K2NiF6 (potassium hexafluoronickelate(IV)) [Fm-3m, cubic] by r2SCAN+U -> wavenumber of the highest-lying longitudinal polar phonon 688 cm^-1
CuMnGaS3 [Cm] by r2SCAN and HSE06 -> wavenumber of the highest-lying longitudinal polar phonon 398 cm^-1
BiSeCl [Pnma] by r2SCAN and r2SCAN+rVV10 -> wavenumber of the highest-lying longitudinal polar phonon 219 cm^-1
layered perovskite calcium pyroniobate [P21, monoclinic] by r²SCAN -> wavenumber of the highest-lying longitudinal polar phonon 889 cm^-1
Sr14Sn3As12 [R3, rhombohedral] by r2SCAN and r2SCAN+rVV10 -> wavenumber of the highest-lying longitudinal polar phonon 220 cm^-1
Y2AgAuSe4 [P-6m2, hexagonal] by r2SCAN and r2SCAN+rVV10 (remark: has imaginary modes) -> wavenumber of the highest-lying longitudinal polar phonon 277 cm^-1
9R-barium manganite by r2SCAN+U and HSE06 -> wavenumber of the highest-lying longitudinal polar phonon 730 cm^-1
Rb2CoF4 [I4/mmm] by r2SCAN+U and HSE06 -> wavenumber of the highest-lying longitudinal polar phonon 448 cm^-1
NaYSiO4 (sodium yttrium orthosilicate) [Pnma, orthorhombic] by r²SCAN -> wavenumber of the highest-lying longitudinal polar phonon 1060 cm^-1
ordered BaSe0.5S0.5 [I41/amd, tetragonal] by r2SCAN and r2SCAN+rVV10 -> wavenumber of the highest-lying longitudinal polar phonon 239 cm^-1
Zn2SiO4-III [Pnma] by r²SCAN -> wavenumber of the highest-lying longitudinal polar phonon 1031 cm^-1
La2(CN2)NCl [Cmmm, orthorhombic] by r²SCAN -> wavenumber of the highest-lying longitudinal polar phonon 2164 cm^-1